DFT results

(101) surface of low cristobalite (SiO2) carrying 2.4 Me3SiO and 2.4 OH groups per nm², band of the antisymmetric Si-C stretch of CH3 bonded to Si (mixed with the rock of CH3 bonded to Si; one mode per cell) at the reacting site after the step O-H* + SiMe3(NMe2) → O-SiMe3* + HNMe2, in-plane cell area of 1.6 nm² / DFT-PBEsol (remark: not checked against measurements; one of several forms of this termination; the product may have lower forms) / infrared intensity (per cell, field normal to the surface) 0.4 km/mol
β-Si3N4(0001) with 6.0 NH2 and 6.0 NH per nm², band of the rock of NH2 bonded to Hf (one mode per cell) at the reacting site before the step N-HfCl(NH2)2* + NH3 → N-Hf(NH2)3* + HCl (earlier: HfCl4 binds at N-H and loses Cl as HCl, then NH3 replaces the grafted group's Cl with NH2, releasing HCl (twice)), 1.5 nm² cell / r2SCAN+rVV10 (remark: not checked against measurements; less sure, as it couples to atoms that were held) / infrared intensity (per cell, field normal to the surface) 4.1 km/mol
amorphous InGaZnO4 surface model (OH coverage = 6.9 nm⁻²), band of the symmetric C-H stretch of CH3 bonded to C (2 modes per cell) at the reacting site before the step O-SiH2(NEt2)* + H2O → O-SiH2(OH)* + HNEt2 (earlier: SiH2(NEt2)2 binds at O-H and loses NEt2 as HNEt2), in-plane cell area of 1.2 nm² / DFT-PBEsol (remark: not checked against measurements; one small patch, and a learned potential made the glass) / infrared intensity (per cell, field normal to the surface) 10 km/mol
4H-SiC(0001) slab with one OH adsorbed on every first-layer Si atom, band of the O-H stretch of weakly hydrogen-bonded OH bonded to Si (one mode per cell) at the reacting site after the step O-H* + SiMe3(NMe2) → O-SiMe3* + HNMe2, in-plane cell area of 1.0 nm² / rev-vdW-DF2 (remark: not checked against measurements; an idealized termination; the product may have lower forms) / infrared intensity (per cell, field normal to the surface) 17 km/mol
AlN(10-10) fully covered with Al–OH and N–H groups (one adsorbate per top-layer Al or N), band of the bend of NH bonded to three Al (the lower in wavenumber of 2 such; one mode per cell) at the reacting site before the step O-H* + HfCl4 → O-HfCl3* + HCl, in-plane cell area of 0.9 nm² / DFT-PBEsol (remark: not checked against measurements) / infrared intensity (per cell, field normal to the surface) 0.1 km/mol
bare Ir(111), band of the Mo-O stretch of O bonded to Mo (one mode per cell) at the reacting site after the step MoO2Cl* → MoO2* + Cl* (earlier: MoO2Cl2 dissociates at its bond to Cl), 1.0 nm² cell / r2SCAN+rVV10 (remark: not checked against measurements; the product may have lower forms) / infrared intensity (per cell, field normal to the surface) 88 km/mol
amorphous HfO2 surface model (OH coverage = 6.7 nm⁻²), band of the O-H stretch of hydrogen-bonded OH bonded to two Hf (one mode per cell) at the reacting site before the step O-H* + O-HfCl3* → (O)2HfCl2* + HCl (earlier: HfCl4 binds at O-H and loses Cl as HCl), in-plane cell area of 1.2 nm² / r2SCAN+rVV10 (remark: not checked against measurements; one small patch, and a learned potential made the glass) / infrared intensity (per cell, field normal to the surface) 300 km/mol
otherwise unpassivated Si(001)-2×1 with one Ge surface layer, band of the twist of SiH2 bonded to two Ge (one mode per cell) at the reacting site before the step SiH2* → SiH* + H* (bridging neighbouring atoms of two dimers in one row (Ge and Ge)), in-plane cell area of 2.4 nm² / rev-vdW-DF2 (remark: not checked against measurements) / infrared intensity (per cell, field normal to the surface) 0.0 km/mol
hydroxylated α-Al2O3(0001) surface with 15.3 bridging OH groups per nm², band of the symmetric Ru-C stretch of CH bonded to two C and Ru (one mode per cell) at the reacting site after the step O-H* + RuCp2 → O-Ru(C5H5)* + CpH, in-plane cell area of 1.4 nm² / DFT-PBEsol (remark: not checked against measurements; the product may have lower forms; less sure, as it couples to atoms that were held; rough, from few k-points) / infrared intensity (per cell, summed over both in-plane directions) 87 km/mol
Mo(110)-(2×1)-O with O in threefold hollows at half-monolayer coverage, band of the up-and-down vibration of H bonded to three Mo (mixed with the in-plane vibration of H bonded to three Mo; one mode per cell) at the reacting site after the step N2H4 → NHNH2* + H* (N2H4 dissociates at a bond to H), in-plane cell area of 1.1 nm² / r2SCAN+rVV10 (remark: not checked against measurements; the product may have lower forms) / infrared intensity (per cell, field normal to the surface) 1.9 km/mol
clean Ru(0001), band of the rock of CH3 bonded to Al (the higher in wavenumber of 2 such; one mode per cell) at the reacting site after the step AlMe2(OiPr) → AlMe(OiPr)* + Me*, in-plane cell area of 1.0 nm² / DFT-PBEsol (remark: not checked against measurements; the product may have lower forms) / infrared intensity (per cell, field normal to the surface) 25 km/mol
bare Co(0001), band of the Co-C stretch of CH bonded to two C and Co (mixed with the motion of the slab's own bonds; one mode per cell) at the reacting site after the step aniline → NHPh* + H* (aniline dissociates at a bond to H), 0.8 nm² cell / DFT-PBEsol (remark: not checked against measurements; the product may have lower forms) / infrared intensity (per cell, field normal to the surface) 0.6 km/mol
clean Si0.75Ge0.25(001)-2×1, band of the symmetric P-H stretch of PH2 bonded to Si (one mode per cell) at the reacting site after the step PH3(g) → PH2* + H* (at the two atoms of one dimer (bare Si and bare Si)), in-plane cell area of 2.4 nm² / r2SCAN+rVV10 (remark: not checked against measurements; the product may have lower forms) / infrared intensity (per cell, field normal to the surface) 0.5 km/mol
hydroxylated h-La2O3(0001) slab carrying 10.0 OH groups per nm², band of the bend of OH bonded to three La (the higher in wavenumber of 2 such; 6 modes per cell) at the reacting site after the step O-H* + MoO2Cl2 → O-MoO2Cl* + HCl, in-plane cell area of 1.2 nm² / DFT-PBEsol (remark: not checked against measurements; one of several forms of this termination; the product may have lower forms) / infrared intensity (per cell, field normal to the surface) 15 km/mol
hydroxylated MgO(111), with 13.1 bridging OH per nm², band of the antisymmetric Hf-N stretch of N bonded to two C and Hf (mixed with the rock of CH3 bonded to N; one mode per cell) at the reacting site after the step O-H* + Hf(NMe2)4 → O-Hf(NMe2)3* + HNMe2, 0.9 nm² cell / r2SCAN+rVV10 (remark: not checked against measurements; the product may have lower forms) / infrared intensity (per cell, field normal to the surface) 0.2 km/mol
Ge(110) slab with H atoms on the remaining surface sites, band of the symmetric B-H stretch of BH2 bonded to Ge (one mode per cell) at the reacting site after the step BH3(g) → BH2* + H* (at two bonded surface atoms (bare Ge and bare Ge)), in-plane cell area of 1.4 nm² / rev-vdW-DF2 (remark: not checked against measurements; the product may have lower forms) / infrared intensity (per cell, field normal to the surface) 25 km/mol